Simulation summary

r2SCAN+rVV10 run on C2 Ge1 Hf4 in Cmcm finished: magnetic moment = 0.00 μB per atom
r²SCAN run on stannite Cu2ZnSiTe4 in I-42m finished: density = 5.71 g/cm3, E_compound − E_competing phases = 12 meV atom⁻¹, cohesive energy of the solid = 3.11 eV per atom; vs experiment: density 5.77 g/cm³ (stannite, 300 K, X-ray)
r2SCAN+rVV10 run on As4 Mo5 in I4/m finished: bulk elastic modulus = 167 GPa
r²SCAN run on Ba1 O9 Ti4 in Pmmn finished: density = 4.50 g/cm3, E_compound − E_competing phases = 9 meV atom⁻¹, cohesive energy of the solid = 6.67 eV per atom; vs experiment: density 4.6 g/cm³ (pycnometric)
HSE06 run on Ba3 C1 F7 O3 Sc1 in Cmcm finished: calculated minimum direct band gap = 7.21 eV
revTPSS run on fcc Ca finished: magnetic moment = 0.00 μB per atom
r²SCAN run on Ca1 In5 Pd1 (113) surface in P4/mmm finished: WF = 3.83 eV
G0W0@r2SCAN (with r2SCAN's spin-orbit coupling added) run on Na2 O2 Pd1 in Immm finished: calculated direct bandgap E_g,dir (G0W0 with SOC) = 3.96 eV, calculated difference between the direct and fundamental band gaps (G0W0+SOC) = 0.56 eV
r2SCAN+rVV10 run on O4 Sb1 Sc1 in Pbcn finished: bulk elastic modulus = 171 GPa
HSE06 run on Li8 Nb2 O9 in P1̄ finished: volume = 9.4 Å³/atom
r²SCAN run on ordered BaZr₀.₇₅Ti₀.₂₅O₃ (100) surface in I4mm finished: E_surf = 1.14 J m-2
the study of adsorption in HSE06 (starting from r2SCAN's structures) run on Al1 Cd1 Sb1 Te1 (112̄0) surface in R3m finished: H adsorption energy (HSE06) = 0.39 eV